DFT results

F at the Σ3 (110) twist grain boundary in bcc Mo, one solute atom per 0.84 nm² by RPBE (remark: only its sign in r2SCAN was checked against measurements) => ΔW$_{sep}$ per solute atom (Rice-Wang), solute at the most stable site of either fracture surface, negative for embrittlement -4.57 eV
carbon solute at the Σ11[1$\bar{1}$0](332) symmetrical tilt grain boundary in face-centered cubic copper, areal solute density 1/1.20 nm⁻² by PBEsol (remark: only its sign in r2SCAN was checked against measurements) => ΔW$_{sep}$ per solute atom (Rice-Wang), solute at the most stable site of either fracture surface, negative for embrittlement 0.39 eV